NbMoPt6 (P-6m2) | rSCAN (remark: doubtful: it includes the strain energy of another functional's geometry) | ΔE_mix vs. P63/mmc MoPt₃ and P63/mmc NbPt₃: -2.170 meV per atom